Sn2InTaO6 in P4/mmm, tetragonal by HSE06@PBE → computed band gap 2.7 eV
HfVO4 in P21, monoclinic, (010) plane strained biaxially by +2% by GGA-PBEsol → net magnetization 0.2 μB/atom